Simulation summary

We ran r2SCAN on a neutral H interstitial in ScIn2GaO6 (space group Cm) (30-atom cell, from the pure elements) and found that its formation energy is 0.9 eV.
We ran r2SCAN on a neutral In-on-Se antisite defect (3-fold site) in InIr4Se8 (space group I-4m2, no. 119) (26-atom simulation cell, with respect to the elemental phases) and found that its formation energy is 1.1 eV.
When a neutral O interstitial in ordered CuIn1.5Ga0.5 (space group P-4m2, no. 115) (24-atom simulation cell, with respect to the elemental phases) is calculated with SevenNet-l3i5 (machine-learned potential), the formation energy is -1.4 eV.
When a neutral Ca monovacancy in RhMg2Ca (space group Pnma, no. 62) (32-atom simulation cell, with respect to the elemental phases) is calculated with HSE06 (remark: doubtful: it includes the strain energy of another functional's geometry), the formation energy is 2.1 eV.
We ran PBEsol on a neutral O monovacancy in Sr2Sb2O2S3 (space group C2/m, no. 12) (27-atom simulation cell, with respect to the elemental phases) and found that its formation energy is 3.9 eV.
When a neutral Sb-on-As antisite defect (site 2 of 3) in Ga6As5Sb (space group Pmm2, no. 25) (24-atom simulation cell, with respect to the elemental phases) is calculated with PET-OMat-S (machine-learned potential), the formation energy is 0.6 eV.
We ran GAM on a neutral Mg-on-In antisite defect in InMg5 (space group Cmmm, no. 65) (36-atom cell, In-rich growth conditions) (remark: doubtful: it includes the strain energy of another functional's geometry) and found that its formation energy is 0.2 eV.
When a neutral Pd monovacancy (next to 8 Pd and 4 Sc) in Pd6ScMg (space group P4/mmm, no. 123) (32-atom simulation cell, with respect to the elemental phases) is calculated with SevenNet-0 (machine-learned potential), the formation energy is 1.6 eV.
We ran r²SCAN+SOC on a neutral Ca monovacancy in In3Ca (space group P6_3/mmc, no. 194) (24-atom cell, Ca-rich growth conditions) (remark: doubtful: it includes the strain energy of another functional's geometry) and found that its formation energy is 1.9 eV.
We ran r²SCAN+rVV10 on a neutral Ir monovacancy (site 2 of 3) in CoIr2Sc3 (space group P-3m1, no. 164) (36-atom simulation cell, with respect to the elemental phases) (remark: doubtful: it includes the strain energy of another functional's geometry) and found that its formation energy is 2.6 eV.
When a neutral Sr monovacancy in AlSr3O (space group Pm-3m, no. 221) (40-atom simulation cell, with respect to the elemental phases) is calculated with MACE-MPA-0 (machine-learned potential), the formation energy is 1.5 eV.
When a neutral C interstitial in Mo8Nb (space group I4/mmm, no. 139) (27-atom cell, Nb-rich growth conditions) is calculated with r2SCAN (remark: doubtful), the formation energy is 1.0 eV.